CdZnPb2Bi4 (I-4) | DFT-PBEsol | enthalpy of formation 0.20 eV per atom
Al2Te4Zn (P-42m, No. 111) | DFT-PBEsol | lowest zone-center optical phonon frequency (negative if imaginary) 57.59 cm-1 | average high-frequency dielectric constant 8.771 | long-wavelength refractive index n∞ averaged over polarisation directions 2.962 | birefringence n∥ − n⊥ relative to the optic axis 0.015